Simulation summary

Q: What does mBEEF give for Cu2PdSn [P4/mmm] (remark: doubtful: it includes the strain energy of another functional's geometry)?
A: The energy relative to the composition-weighted average of Pd3Sn and Cu3Sn in their Pm-3m forms is -43.04 meV per atom.

Q: What does HSE06 give for MnIn [P6/mmm] (ε_[11-20] = +2%, uniaxial)?
A: The mean atomic volume is 23.0 A^3/atom.

Task: estimate the PET-OMAD-S (machine-learned potential) result for CaCdC2N4 [R-3m] (superlattice period 1 + 1).
Answer: incompressibility 82 GPa

Task: estimate the r2SCAN result for CsKRb2Mg4Sb4 [I4mm].
Answer: mean atomic volume 34.4 A^3/atom